DFT results

| formula | space group | system | method | result |
|---|---|---|---|---|
| Ba3CaSi2O8 | P-3m1 | - | r2SCAN | computed band gap 5.48 eV |
| Au2B2SeS3 | C2 | positive charge carriers (holes) | HSE06 with spin–orbit coupling | Seebeck coefficient S at T = 300 K and doping concentration 1e+18 cm⁻³ 432 μV K⁻¹; Seebeck coefficient S at T = 300 K and doping concentration 1e+19 cm⁻³ 240 μV K⁻¹; Seebeck coefficient S at T = 300 K and doping concentration 1e+20 cm⁻³ 95 μV K⁻¹; Seebeck coefficient S at T = 300 K and doping concentration 1e+21 cm⁻³ 62 μV K⁻¹ |